At the r2SCAN+U+rVV10 level, NiSnO3 [R-3] shows a formation enthalpy of -1.63 eV/atom.
According to r2SCAN meta-GGA, SrTaCu2As3 [P1] has a formation enthalpy of -0.56 eV/atom.
According to r2SCAN meta-GGA, KSrNbMoO₆ [Fddd, No. 70] has a formation enthalpy of -2.72 eV/atom.
According to r2SCAN+rVV10, MgAuInSe₂ [P2₁/m, No. 11] has a formation enthalpy of -0.81 eV/atom.
When CoF3 (R-3c) is measured, the formation enthalpy is -187 kcal/mol (single crystal, 298 K). According to r2SCAN+U, CoF₃ [C2/c, No. 15] has a formation enthalpy of -2.12 eV/atom.
At the r2SCAN meta-GGA level, SrMg₅Ge₃ [P4/nmm, No. 129] shows a formation enthalpy of -0.45 eV/atom.
At the r2SCAN meta-GGA level, Sr₆Ge [P-31m, No. 162] shows a formation enthalpy of -0.17 eV/atom.
According to r2SCAN+rVV10, PdIn₂GeTe₅ [P2₁/m, No. 11] has a formation enthalpy of -0.33 eV/atom.
At the r2SCAN+rVV10 level, ZnRh2SnO6 [Cm] shows a formation enthalpy of -1.37 eV/atom.
At the r2SCAN meta-GGA level, Ca₅Bi₆NiO₁₂Cl₆ [Pm, No. 6] shows a formation enthalpy of -2.05 eV/atom.
At the r2SCAN+U+rVV10 level, (H₃O)Fe₂O(AsF₅)(AsF₆)₃F₂ [C2/m, No. 12] shows a formation enthalpy of -2.15 eV/atom.
At the GGA-PBEsol level, Ti₂VGa [Cmcm, No. 63] shows a formation enthalpy of -0.29 eV/atom.
According to r2SCAN+U, Li₂FeSiO₄ [P2₁/c, No. 14] has a formation enthalpy of -2.49 eV/atom.
At the r2SCAN meta-GGA level, W₆Ge [Cmcm, No. 63] shows a formation enthalpy of 0.11 eV/atom.
According to r2SCAN meta-GGA, CoPd3Ge4 [Pm] has a formation enthalpy of -0.32 eV/atom.
According to r2SCAN meta-GGA, AlSiTe₃ [P-31m, No. 162] has a formation enthalpy of -0.34 eV/atom.